DFT results

With r²SCAN+D3(BJ)-ATM, we obtain for the (0 1 0) monoclinic Sc5MgSe6 surface (C2/m) (5.7 Å thin film) a workfunction of 2.91 eV.
Calculations on Pt replacing Ni (PtNi) (next to 6 Al and 7 Ni) in orthorhombic Al3Ni5 (Cmmm) (1 in every 20 substituted) with r²SCAN yield a substitutional energy of -0.67 eV.
Calculations on Fe replacing Rh (FeRh) in tetragonal CuPtRhNb (I-4m2) (1 in every 8 substituted) with r²SCAN+rVV10 yield a DOS within ~0.4 eV of EF of 0.426 states/eV per atom, a spin polarization near EF of -6.84 %, a cell spin magnetic moment of 1.855 μ_B and a highest spin moment of any atom of 2.593 μ_B.
With r²SCAN+SOC, we obtain for the (0 1 0) orthorhombic Al3AgTi2 surface (Cmmm) (12.4 Å thin film) a γ_surf of 1.98 J/m2.
With rev-vdW-DF2, we obtain for W substituting for V in K3VO8 (I-42m) (1 in 4) a theoretical largest energy gap near the Fermi level of 1.054 eV and a theoretical highest occupied to lowest unoccupied eigenvalue gap of 0.000 eV.
With HSEsol, we obtain for monoclinic SnInAg5 (C2/c) a DOS within ~0.4 eV of EF of 0.214 states/eV per atom.
With PET-OMat-S (machine-learned potential), we obtain for tetragonal HfScN2 (P4/mmm) a volume of 11.5 Å^3/atom.
With GGA-PBEsol, we obtain for the (1 0 0) monoclinic IrV9 surface (C2/m) (12.0 Å thin film) a DOS within ~0.2 eV of EF of 1.325 states/eV per atom.
With sX-LDA, we obtain for Pd replacing Cu (PdCu) in trigonal ZnCu2Y3Mg3 (P31m) (1 in every 6 substituted) a DOS within ~0.4 eV of EF of 0.710 states/eV per atom.
With r²SCAN+rVV10, we obtain for a 2D sheet of monoclinic Pt2MnSe6 (C2/m) (layer count 2) a conduction band minimum below the vacuum level of 5.07 eV.
Calculations on the (001) surface of Pd2AuCu2 (C2/m) (12.9 Å film) with HSE (remark: doubtful) yield a DOS within ~0.2 eV of EF of 0.198 states/eV per atom.
With rev-vdW-DF2, we obtain for Rb replacing Ba (RbBa) in monoclinic BaSbSe2F (P2_1/c) (1 in every 8 substituted) (remark: doubtful: it includes the strain energy of another functional's geometry) a substitutional energy of 3.65 eV.